Simulation summary

Formula, Case, Method, Surface energy [J/m²]
t-HfO2 (100) surface, 7.1 Å film, SevenNet-0 (machine-learned potential), 0.97